Computed values

WRb₂O₂F₄ [C2/m] by r2SCAN meta-GGA => mean electron mass 16.00 m_e
RbGeBr₂F [P2₁/m] by r2SCAN+rVV10 => distance to the next valence band 0.00 eV
In₂ZnTeS₃ [P1] by r2SCAN+rVV10 => nearest neighbours (Zn–S) 2.34 Å, nearest neighbours (In–S) 2.48 Å, nearest neighbours (Zn–Te) 2.64 Å
Al₈Ga₃La₃ [Immm] by r2SCAN meta-GGA => unscreened plasma energy of free electrons 4.05 eV, least unscreened plasma energy over polarisations 3.62 eV, lowest plasmon 13.57 eV, plasmonic quality −ε1/ε2 at 633 nm 0.25, sunlight absorbed by an opaque piece 33 %, daylight through a 10 nm film 16 %
In₅PdSc [P4/mmm] by r2SCAN meta-GGA => permittivity at 633 nm (ε1) -9.8, permittivity at 633 nm (ε2) 31
AlGa₂Ni₉ [P4/mmm] by r2SCAN meta-GGA => electrons per atom (filled shells, Al 3p) 2.4, band centre from the Fermi level (filled shells, Al 3p) -4.34 eV
Ba4GaO [Pmn21] by r2SCAN meta-GGA => volume 40.5 Å³/atom
PaHg₂Tl₂I₆ [C2/m] by r2SCAN+rVV10 => electron density of states mass 13 m_e, effective density of conduction states at 300 K 1.2e+21 per cm³, distance to the next conduction band of its spin 0.00 eV, hole density of states mass 18 m_e, effective density of valence states at 300 K 1.9e+21 per cm³, distance to the next valence band of its spin 0.78 eV